DFT results

amorphous InGaZnO4 (cooled at 3 K/ps), O atom (neighbours Ga at 1.96 Å (which has 5 O), Zn at 2.00 Å (4 O), In at 2.08 Å (4 O); 2.62 Å from the defect) at an O vacancy holding one H (charge +1; as H on metal; the missing O was bonded to 1 Ga and 2 Zn; nearest metals Ga at 1.5 Å, Zn at 2.0 Å, Zn at 2.6 Å, Ga at 2.9 Å and Ga at 2.9 Å) | LAK on r2SCAN geometries (remark: such values missed their lab check; a learned potential made the glass; includes a lasting rearrangement of the glass; the sign means little, as η is near 1) | quadrupole coupling C_Q of ¹⁷O: 4.21 MHz | field-gradient asymmetry η: 0.94